DFT results

With HSE06-D3(BJ)//r2SCAN+rVV10, we obtain for the reaction Si-H* + MoOCl4 → Si-MoOCl3* + HCl (ligand exchange on a hydrogen-ended surface) on Si(100)-(2×1), with one H on each dimer atom (1.18 nm² cell) (remark: not checked against measurements; a more strongly bound state lies off this path; its electronic state is in doubt) an E$_{ads}$ of the unreacted molecule (negative = bound) of -0.87 eV. With ωB97M-V//r2SCAN+rVV10 with a CCSD(T) cluster correction, we obtain for the reaction O-H* + SiMe3(NHSiMe3) → O-SiMe3* + SiMe3(NH2) (first ligand exchange) on α-cristobalite SiO2(101) with 4.9 single silanols per nm² (1.63 nm² cell) (remark: not checked against measurements) an E$_{ads}$ of the unreacted molecule (negative = bound) of -0.90 eV, a ΔE$_{rxn}$ from the separated reactants to the separated products of -0.74 eV, a ΔE$_{rxn}$ from the separated reactants to the adsorbed products, prior to desorption of -1.30 eV and an energy of desorption of the gaseous product of 0.56 eV.